DFT results

formula & system & functional & remark & result \\
\hline
amorphous InGaZnO4 of low density (4.75 g/cm³) & In atom (with a share of the trapped electrons; neighbours O at 2.11, 2.12 and 2.21 Å; nearest metal Zn at 2.64 Å; 1.87 Å from the defect) at an O vacancy (charge 0; the missing O was bonded to 2 In and 1 Zn; nearest metals Zn at 1.6 Å, In at 1.9 Å, In at 2.5 Å, Ga at 3.0 Å and Ga at 3.5 Å) & r²SCAN & a learned potential made the glass & gain of s electrons in the atom's sphere (relative to the same atom without the defect) 0.12 \\
(101) face of alpha-cristobalite SiO₂ carrying 4.9 hydroxyls per square nanometre as single silanols & Cl atom (in Cl2Si; bonded to Si; one of 2 alike) of reacted SiCl2 (turned into Cl2HOSi (with OH from the slab, on Si)), surface coverage 0.61 nm⁻² & HSE06 ΔSCF on r²SCAN+rVV10 geometries & its lab check passed, but had no case like this; other products may be lower & core-level Cl 2p3/2 binding energy (from the vacuum level of the adsorbate-free surface, calibrated to one measured line) 205.57 eV \\